Simulation summary

Formula & Space group & Method & Heat of formation [eV/atom] \\
\hline
CaCuInTe$_3$ & P1 & r2SCAN+rVV10 & -0.74 \\
intermetallic SmMg₂Ga₄ & Immm, no. 71 & r2SCAN meta-GGA & -0.44 \\
Ce2CoSi2 & C2/m & r2SCAN meta-GGA & -0.64 \\
GaP$_3$O$_9$ & Cc & r2SCAN meta-GGA & -2.28 \\
LiPd6Te & Fm-3m & r2SCAN meta-GGA & -0.24 \\
In7AlSb8 & F-43m & r2SCAN+rVV10 & -0.20 \\
Mg5Pd2In4 & P21/c & r2SCAN meta-GGA & -0.37 \\
(H$_3$O)$_2$TiF$_6$ & P4$_1$2$_1$2 & r2SCAN+rVV10 & -2.15 \\
HfTaTc$_2$ & Fm$\bar{3}$m & r2SCAN meta-GGA & -0.56 \\
MgHfN$_2$ & I4$_1$/amd & r2SCAN meta-GGA & -1.70 \\
HfTcB$_2$ & Pnma & r2SCAN meta-GGA & -0.77 \\
CaTi$_2$SnO$_6$ & Amm2 & r2SCAN+rVV10 & -3.02 \\